Computed values

Y₂ZnO₄ (C2/m, no. 12) by r2SCAN -> wavenumber of the highest-lying longitudinal polar phonon 753 cm-1
Sr₂O(CN₂) (R3̄m, no. 166), electrons by HSE06 + spin-orbit coupling -> Seebeck coefficient at 300 K and a carrier concentration of 1e+18 cm⁻³ -585 uV/K, Seebeck coefficient at 300 K and a carrier concentration of 1e+19 cm⁻³ -388 uV/K, Seebeck coefficient at 300 K and a carrier concentration of 1e+20 cm⁻³ -200 uV/K, Seebeck coefficient at 300 K and a carrier concentration of 1e+21 cm⁻³ -66 uV/K
Co₃Fe₄(PO₄)₆ (P1̄, no. 2) by r²SCAN+U -> closest P–O contact distance 1.49 Å, closest Fe–O contact distance 1.87 Å, closest Co–O contact distance 2.00 Å
HfTi2S6 (P-31m) by r²SCAN+rVV10 -> F_vib(50 K) 42 meV atom⁻¹, F_vib(100 K) 39 meV atom⁻¹, F_vib(200 K) 25 meV atom⁻¹, F_vib(298 K) 1 meV atom⁻¹, F_vib(600 K) -113 meV atom⁻¹, F_vib(1000 K) -322 meV atom⁻¹